First-principles data

## TiCuNaS₃ [Pnma, #62]
r2SCANh results
theoretical least direct gap: 0.91 eV
density: 3.48 g/cm³
energy above competing phases: -14 meV/atom